Task: estimate the r2SCAN result for Ta₅Nb₇ in #65.
Answer: lattice constant a 6.618 Å, lattice constant b 19.78 Å and lattice constant c 3.304 Å

Q: What does HSE06 give for a Ta-on-Mo substitution in Mo₃Ni in #223 (substituted fraction x = 1/24) (remark: doubtful: it includes the strain energy of another functional's geometry)?
A: The substitution energy is -0.26 eV.

Q: What does rVV10 give for a neutral missing S atom (site 3 of 6) in Sn₂WMo₂S₁₀ in #1 (pure-element reservoirs, 30-atom supercell)?
A: The defect formation energy is 0.89 eV.

Task: estimate the PBEsol+DMFT result for a Ga-on-Zn substitution in Co₃ZnC in #166 (substituted fraction x = 1/7).
Answer: largest lasting moment of a d shell in the paramagnet 0.407 μB and largest instantaneous moment of a d shell 1.456 μB

Task: estimate the HSE06 result for a neutral Cu antisite on the Ag site (next to 6 Ag, 2 Al and 4 Cu) in Ag₂CuAl₂ in #44 (supercell of 35 atoms).
Answer: density of states within about 0.4 eV of the Fermi level 0.266 states/eV per atom

Task: estimate the HSE06 result for a neutral N antisite on the C site in a sheet of CoC₄N₂H₄Cl₂ (supercell of 26 atoms) (remark: doubtful).
Answer: electron affinity 3.65 eV

Task: estimate the r2SCAN result for Hf7ZrSi8 in Cm.
Answer: energy of formation -0.87 eV/atom

Task: estimate the vdW-DF3-opt2 result for the (11-20) Sc₂HfIr₂ surface in #164 (slab thickness = 8.9 Å).
Answer: density of states within about 0.2 eV of the Fermi level 0.851 states/eV per atom